{"formula": "triclinic Al4Ga4Mg5", "sg": "P-1", "case": "neutral magnesium vacancy (VMg) (4-fold site), 26-atom simulation cell, with respect to the elemental phases", "xc": "PBEsol", "ΔEf [eV]": 1.18}
{"formula": "rhombohedral BrIPb", "sg": "R-3m", "case": "neutral bromine self-interstitial (Br_i), 24-atom simulation cell, with respect to the elemental phases", "xc": "r2SCAN+rVV10", "ΔEf [eV]": 0.55}
{"formula": "orthorhombic Al5GaNi6", "sg": "Cmmm", "case": "neutral gallium antisite on the nickel site (GaNi) (next to 6 Al and 2 Ga), 36-atom simulation cell, with respect to the elemental phases", "xc": "r²SCAN", "ΔEf [eV]": 1.81}
{"formula": "La8AsP3Te4", "sg": "R-3m", "case": "neutral P interstitial, 32-atom cell, from the pure elements", "xc": "optPBE-vdW", "remark": "doubtful: it includes the strain energy of another functional's geometry", "ΔEf [eV]": 1.34}
{"formula": "monoclinic Al3AsInSb3", "sg": "Pm", "case": "neutral indium vacancy (VIn), 32-atom simulation cell, with respect to the elemental phases", "xc": "LDA", "remark": "doubtful: it includes the strain energy of another functional's geometry", "ΔEf [eV]": 2.49}
{"formula": "tetragonal Pb8Se3Te5", "sg": "P-4m2", "case": "neutral tellurium vacancy (VTe) (site 4 of 4), 32-atom simulation cell, with respect to the elemental phases", "xc": "r2SCAN+rVV10", "ΔEf [eV]": 2.30}
{"formula": "rhombohedral CoFe6Ge", "sg": "R-3m", "case": "neutral germanium antisite on the cobalt site (GeCo), 32-atom simulation cell, with respect to the elemental phases", "xc": "r²SCAN", "ΔEf [eV]": 0.74}
{"formula": "tetragonal Al3B2Ru4", "sg": "P4/mmm", "case": "neutral boron vacancy (VB), 36-atom simulation cell, with respect to the elemental phases", "xc": "BEEF-vdW", "remark": "doubtful: it includes the strain energy of another functional's geometry", "ΔEf [eV]": 1.38}